Calculated properties

- TmB2C [R-3m]: r2SCAN enthalpy of formation -0.58 eV/atom
- SnInCu$_4$ [F-43m]: r2SCAN enthalpy of formation 0.04 eV/atom
- Hf$_6$Li$_2$CON$_6$ [Fm-3m]: r2SCAN enthalpy of formation -1.75 eV/atom
- Bi$_4$ThAc$_3$ [R-3m]: r2SCAN enthalpy of formation -1.16 eV/atom